formula  case  theory  remark  result
substitutional Pd at the Sc site 2.6 Å below the Al/Sc-terminated Al₃Sc(111) surface  -  r2SCAN+rVV10 on rescaled rev-vdW-DF2 geometries  the same calculation in rev-vdW-DF2 missed its lab check on pure metals  formation energy of substitutional Pd on the Sc site (referenced to the elemental solids) 0.85 eV; segregation energy E_seg with respect to the same type of site at a depth of 4.9 Å (negative if this site is favoured) -0.58 eV
P in place of one Si atom 0.4 Å below the Si-terminated TaSi2(10-12) surface  -  rev-vdW-DF2  this method missed its lab check on pure metals  substitution energy of P for Si (P referenced to gas-phase PH₃ minus 3/2 H₂, Si to solid Si) -1.09 eV; segregation energy E_seg with respect to the same type of site at a depth of 4.2 Å (negative if this site is favoured) -0.66 eV
Cu in place of one Si atom 4.6 Å below the Si-terminated NiSi2(111) surface  -  RPBE on rescaled rev-vdW-DF2 geometries  the same calculation in rev-vdW-DF2 missed its lab check on pure metals  formation energy of substitutional Cu on the Si site (referenced to the elemental solids) -0.20 eV
Ir(111) slab with a single Ag-for-Ir substitution at 2.2 Å depth  -  BEEF-vdW on rescaled rev-vdW-DF2 geometries  the same calculation in rev-vdW-DF2 missed its lab check on pure metals  formation energy of substitutional Ag on the Ir site (referenced to the elemental solids) 1.53 eV; segregation energy E_seg with respect to the same type of site at a depth of 4.4 Å (negative if this site is favoured) -0.11 eV
Sn substituting for one Ir atom at a depth of 0.8 Å in Si-terminated IrSi(011)  cell edges b₀ < a₀ < c₀, Sn sits off the site in the optimized structure  RPBE on rescaled rev-vdW-DF2 geometries  the same calculation in rev-vdW-DF2 missed its lab check on pure metals  formation energy of substitutional Sn on the Ir site (relative to bulk solid α-Sn and Ir) 0.53 eV
Cu in place of one Ru atom in the top plane of the Ru(0001) surface  -  RPBE on rescaled rev-vdW-DF2 geometries  the same calculation in rev-vdW-DF2 missed its lab check on pure metals  formation energy of substitutional Cu on the Ru site (referenced to the elemental solids) 0.00 eV; segregation energy E_seg with respect to the same type of site at a depth of 4.2 Å (negative if this site is favoured) -0.77 eV
Ta(110) slab with a single C-for-Ta substitution at 4.6 Å depth  off-site relaxation of C  r2SCAN+rVV10 on rescaled rev-vdW-DF2 geometries  the same calculation in rev-vdW-DF2 missed its lab check on pure metals  substitutional defect formation energy (μ_C from gaseous CH₄ minus 2 H₂, μ_Ta from bulk solid Ta) 3.13 eV
substitutional As at a lattice site 0.7 Å below the stepped Rh(211) surface  -  RPBE on rescaled rev-vdW-DF2 geometries  the same calculation in rev-vdW-DF2 missed its lab check on pure metals  substitution energy of As for Rh (As referenced to gas-phase AsH₃ minus 3/2 H₂, Rh to solid Rh) -1.81 eV; segregation energy E_seg with respect to the same type of site at a depth of 4.5 Å (negative if this site is favoured) -1.50 eV
Pt in place of one Si atom 0.6 Å below the Si-terminated hexagonal MoSi2(10-11) surface  -  BEEF-vdW on rescaled rev-vdW-DF2 geometries  the same calculation in rev-vdW-DF2 missed its lab check on pure metals  formation energy of substitutional Pt on the Si site (referenced to the elemental solids) 0.19 eV; segregation energy E_seg with respect to the same type of site at a depth of 4.5 Å (negative if this site is favoured) -1.23 eV
Zr substituting for one Co atom at a depth of 3.8 Å in Si-terminated CoSi₂(111)  off-site relaxation of Zr  r2SCAN+rVV10 on rescaled rev-vdW-DF2 geometries  the same calculation in rev-vdW-DF2 missed its lab check on pure metals; the thin clean slab is slightly more stable with its upper planes slid; a host atom moved far off its site  E_f(Zr_Co) vs. solid Zr and FM bulk Co 1.74 eV
Ru_Al in RuAl(100) (Al termination, depth 2.8 Å)  -  RPBE on rescaled rev-vdW-DF2 geometries  the same calculation in rev-vdW-DF2 missed its lab check on pure metals; magnetic, but relaxed without spin  formation energy of substitutional Ru on the Al site (referenced to the elemental solids) 2.24 eV
substitutional Ta at a top-layer Si site of the Si-terminated C54-TiSi₂(111) surface  indices refer to a cell with a < b < c  r2SCAN+rVV10 on rescaled rev-vdW-DF2 geometries  the same calculation in rev-vdW-DF2 missed its lab check on pure metals; the clean surface is partly reconstructed  formation energy of substitutional Ta on the Si site (referenced to the elemental solids) 2.07 eV; segregation energy E_seg with respect to the same type of site at a depth of 4.4 Å (negative if this site is favoured) 0.54 eV
Si_W substitutional defect in amorphous W₄N  mean value over the sites sampled  RPBE on r2SCAN geometries  not checked against measurements; a learned potential made the glass  substitution energy with bulk Si and bulk W as reference states -0.42 eV
Sb in place of one Al atom in the top plane of the Al(111) surface  -  BEEF-vdW on rescaled rev-vdW-DF2 geometries  the same calculation in rev-vdW-DF2 missed its lab check on pure metals  substitution energy of Sb for Al (Sb referenced to gas-phase SbH₃ minus 3/2 H₂, Al to solid Al) -1.28 eV; segregation energy E_seg with respect to the same type of site at a depth of 4.7 Å (negative if this site is favoured) -1.14 eV
O in place of one Pd atom 2.3 Å below the Pd(111) surface  O relaxes off the site  BEEF-vdW on rescaled rev-vdW-DF2 geometries  the same calculation in rev-vdW-DF2 missed its lab check on pure metals  formation energy of substitutional O on the Pd site relative to H₂O(g) − H₂(g) and Pd(s) 3.12 eV; segregation energy E_seg with respect to the same type of site at a depth of 4.5 Å (negative if this site is favoured) -0.19 eV
Al in place of one Si atom 1.4 Å below the Si-terminated MnP-type RhSi(011) surface  axes b < a < c  RPBE on rescaled rev-vdW-DF2 geometries  the same calculation in rev-vdW-DF2 missed its lab check on pure metals  formation energy of substitutional Al on the Si site (referenced to the elemental solids) 0.37 eV; segregation energy E_seg with respect to the same type of site at a depth of 4.2 Å (negative if this site is favoured) 0.13 eV
F substituting for one Ni atom at a depth of 1.4 Å in Al-terminated NiAl(100)  off-site relaxation of F  r2SCAN+rVV10 on rescaled rev-vdW-DF2 geometries  the same calculation in rev-vdW-DF2 missed its lab check on pure metals; the clean slab may be magnetic; metastable, as the impurity lies over 1 eV lower away from the site  E_sub (F from HF(g) − ½ H₂(g), Ni to FM bulk Ni) 1.57 eV
Mo(111) slab with a single As-for-Mo substitution at 0.7 Å depth  -  r2SCAN+rVV10 on rescaled rev-vdW-DF2 geometries  the same calculation in rev-vdW-DF2 missed its lab check on pure metals  substitution energy of As for Mo (As referenced to gas-phase AsH₃ minus 3/2 H₂, Mo to solid Mo) -1.84 eV; segregation energy E_seg with respect to the same type of site at a depth of 5.2 Å (negative if this site is favoured) -1.89 eV
W(110) slab with a single Ag-for-W substitution at 2.2 Å depth  -  RPBE on rescaled rev-vdW-DF2 geometries  the same calculation in rev-vdW-DF2 missed its lab check on pure metals  formation energy of substitutional Ag on the W site (referenced to the elemental solids) 2.51 eV; segregation energy E_seg with respect to the same type of site at a depth of 4.4 Å (negative if this site is favoured) 0.01 eV
B in place of one Ni atom 1.7 Å below the ferromagnetic Ni(100) surface  -  BEEF-vdW on rescaled rev-vdW-DF2 geometries  the same calculation in rev-vdW-DF2 missed its lab check on pure metals  E_sub (B from BH₃(g) − 3/2 H₂(g), Ni to FM bulk Ni) -0.48 eV; segregation energy E_seg with respect to the same type of site at a depth of 5.2 Å (negative if this site is favoured) -0.37 eV
In substituting for one Mo atom at a depth of 2.4 Å in Si-terminated Mo₃Si(110)  -  r2SCAN+rVV10 on rescaled rev-vdW-DF2 geometries  the same calculation in rev-vdW-DF2 missed its lab check on pure metals  substitution energy of In for Mo (In referenced to gas-phase InH₃ minus 3/2 H₂, Mo to solid Mo) 0.72 eV; segregation energy E_seg with respect to the same type of site at a depth of 4.1 Å (negative if this site is favoured) -0.10 eV
Cu(100) slab with a single Ni-for-Cu substitution at 5.4 Å depth  -  RPBE on rescaled rev-vdW-DF2 geometries  the same calculation in rev-vdW-DF2 missed its lab check on pure metals  substitutional incorporation energy of Ni from its ferromagnetic elemental solid, with the displaced Cu placed in solid Cu 0.00 eV
substitutional Hf at the Si site 4.4 Å below the Co/Si-terminated CoSi(100) surface  -  RPBE on rescaled rev-vdW-DF2 geometries  the same calculation in rev-vdW-DF2 missed its lab check on pure metals; the clean slab may be magnetic  formation energy of substitutional Hf on the Si site (referenced to the elemental solids) 1.09 eV
O in place of one Co atom 4.1 Å below the Al/Co-terminated CoAl(110) surface  O relaxes off the site  rev-vdW-DF2  this method missed its lab check on pure metals  substitutional formation energy (O from H₂O(g) − H₂(g), Co to ferromagnetic solid Co) 1.60 eV
θ-CuAl₂(001) slab with one Ru atom substituted at the Cu site 1.0 Å below its Al-terminated surface  -  r2SCAN+rVV10 on rescaled rev-vdW-DF2 geometries  the same calculation in rev-vdW-DF2 missed its lab check on pure metals  formation energy of substitutional Ru on the Cu site (referenced to the elemental solids) -1.22 eV; segregation energy E_seg with respect to the same type of site at a depth of 3.5 Å (negative if this site is favoured) -0.25 eV
Zn_Ti point defect 1.3 Å beneath the Al-terminated (110) surface of γ-TiAl  orientation given in four-atom-cell notation  r2SCAN+rVV10 on rescaled rev-vdW-DF2 geometries  the same calculation in rev-vdW-DF2 missed its lab check on pure metals; the slab may have a lower magnetic state  formation energy of substitutional Zn on the Ti site (referenced to the elemental solids) 0.44 eV; segregation energy E_seg with respect to the same type of site at a depth of 4.2 Å (negative if this site is favoured) 0.02 eV
Ge_Si in ZrSi₂(021) (Si termination, depth 0.4 Å)  axes c < a < b  BEEF-vdW on rescaled rev-vdW-DF2 geometries  the same calculation in rev-vdW-DF2 missed its lab check on pure metals  formation energy of substitutional Ge on the Si site (referenced to the elemental solids) -0.36 eV; segregation energy E_seg with respect to the same type of site at a depth of 5.3 Å (negative if this site is favoured) -0.50 eV
Ir_Ta substitutional defect in amorphous Ta₂N  mean value over the sites sampled  RPBE on r2SCAN geometries  not checked against measurements; a learned potential made the glass  substitution energy with bulk Ir and bulk Ta as reference states 1.27 eV
B in place of one Ni atom 1.7 Å below the Ni/Si-terminated NiSi(111) surface  axes b < a < c, B relaxes off the site  BEEF-vdW on rescaled rev-vdW-DF2 geometries  the same calculation in rev-vdW-DF2 missed its lab check on pure metals  E_sub (B from BH₃(g) − 3/2 H₂(g), Ni to FM bulk Ni) 0.80 eV; segregation energy E_seg with respect to the same type of site at a depth of 4.0 Å (negative if this site is favoured) -0.86 eV
Mo_Nb substitutional defect in amorphous Ni₆₀Nb₄₀  mean value over the sites sampled  PBEsol on r2SCAN geometries  not checked against measurements; a learned potential made the glass; only 2 sites gave a value  substitution energy with bulk Mo and bulk Nb as reference states 0.45 eV
W in place of one Ir atom 0.3 Å below the Al/Ir-terminated IrAl(110) surface  -  BEEF-vdW on rescaled rev-vdW-DF2 geometries  the same calculation in rev-vdW-DF2 missed its lab check on pure metals  formation energy of substitutional W on the Ir site (referenced to the elemental solids) 2.61 eV; segregation energy E_seg with respect to the same type of site at a depth of 4.4 Å (negative if this site is favoured) -0.35 eV
Zn substituting for one Pt atom at a depth of 4.0 Å in Si-terminated PtSi(011)  unit cell with b < a < c  rev-vdW-DF2  this method missed its lab check on pure metals  formation energy of substitutional Zn on the Pt site (referenced to the elemental solids) 2.04 eV